Calculated properties

Ta2SnS4Se2 [P3m1]
functional: LDA
remark: doubtful: it includes the strain energy of another functional's geometry
formation energy: -0.75 eV per atom

MgGeIn2O5 [P3m1]
functional: rev-vdW-DF2
formation energy: -1.65 eV per atom

PdFeSc4 [P4/mmm, No. 123]
functional: PBEsol
formation energy: -0.32 eV per atom

InCdNaCl6 [P312, No. 149]
functional: r2SCAN
formation energy: -1.53 eV per atom

Sn2Cd3Se2Te3 [C2/m, No. 12]
functional: PET-OMat-S (machine-learned potential)
formation energy: -0.36 eV per atom

LiKPb2Cl6 [R3]
functional: MS1
remark: doubtful: it includes the strain energy of another functional's geometry
formation energy: -1.46 eV per atom

Pt2TiS2Se4 [P-3m1, No. 164]
functional: r²SCAN+D3(BJ)
formation energy: -0.79 eV per atom

InAu2Ni2Pd [P3m1, No. 156]
functional: r²SCAN-L
formation energy: -0.02 eV per atom

Zn2GePbP4 [I-4, No. 82]
functional: r2SCAN
formation energy: -0.17 eV per atom

Rh6Sc2B [Fm-3m, No. 225]
functional: r2SCAN
formation energy: -0.82 eV per atom

Hg3PbSSe3 [P3m1, No. 156]
functional: PET-MAD-S 1.6+D3(BJ) (machine-learned potential)
formation energy: -0.28 eV per atom

GaFe3C2 [P6_3/mmc, No. 194]
functional: HSE06
remark: doubtful
formation energy: 0.55 eV per atom